Task: estimate the DFT-r2SCAN result for a (201)-oriented surface of orthorhombic Zn$_2$BaAs$_2$.
Answer: surface energy γ 0.65 J/m^2